First-principles data

Formula; Case; Theory; Remark; ⁹¹Zr Fermi contact term A_iso [MHz]
m-ZrO2; O vacancy complexed with a Si-on-Zr substitution (V_O–Si_Zr), charge +1, spin 1/2, on the O site with 3 Zr at a mean 2.09 Å, about C1 symmetry, nucleus: Zr with 6 O at 2.03 to 2.29 Å, with the most spin; PBEsol on HSE06 geometries; "hardly checked against measurements for such a metal; this charge is never the stable one; much of the isotropic part may be the PAW potential's error; the isotropic part is numerically unsure by about 3 MHz; the orbital term is left out, and may be large; the isotropic part lacks core polarization"; -120